At the r2SCAN+D3(BJ) level, monoclinic C6H9AlF3NO (P21/c, No. 14) shows a modulus of rigidity (Hill average) of 6.68 GPa, a polycrystalline Young's modulus (Hill) of 17.15 GPa and a Poisson's ratio (Voigt–Reuss–Hill average) of 0.284. According to DFT (PBEsol), triclinic LuPd3Au (P1, No. 1) (P1 chemical order, 39% hetero-pairs) has an electronic DOS in a window of about ±0.4 eV centered on the Fermi energy of 0.535 states/eV per atom and a relative energy vs. Cm ordering of 6.978 meV/atom.